{"compound": "(1 1 0) PdGe2 surface", "space_group": "Fm-3m, cubic", "system": "a half layer of PdGe2 termination above PdGe2", "method": "DFT (r2SCAN)", "Δz of surface Pd (positive away from the slab center) [Å]": -0.39, "Δz of surface Ge (positive away from the slab center) [Å]": -0.23}